Within r2SCAN ΔSCF, interstitial H in zinc-blende CdTe (F-43m) (charge -1, atom: Cd with 1 H at 1.95 Å, 4 Te at 2.84 to 3.33 Å and 1 Cd at 3.35 Å, 2.0 Å from the defect) (remark: such values missed their lab check, which had only other elements) is found to have a Cd 3d binding energy shift with respect to the pristine bulk of -0.63 eV, a Cd 3d initial-state CLS vs. defect-free bulk of -0.61 eV and a final-state term of the Cd 3d CLS (referenced to the defect-free bulk) of -0.02 eV.
Within PBEsol ΔSCF on r2SCAN geometries, Cd incorporated on the Ga sublattice neighboring F incorporated on the N sublattice in hexagonal GaN (charge +1, atom: Cd with 3 N at 2.13 to 2.14 Å and 1 F at 2.39 Å, part of the defect) (remark: such values missed their lab check, which had only other elements) is found to have a Cd 3d core-level shift with respect to Cd_Ga in the -1 charge state of 1.40 eV.
Within PBEsol ΔSCF on r2SCAN geometries, Cd on Ga's site next to N on P's site in zinc-blende GaP (F-43m) (charge -1, atom: Cd with 1 N at 2.31 Å and 3 P at 2.53 Å, part of the defect) (remark: such values missed their lab check, which had only other elements; one k-point can split like atoms by about 0.3 eV) is found to have a Cd 3d core-level shift with respect to Cd_Ga in the -1 charge state of 0.13 eV.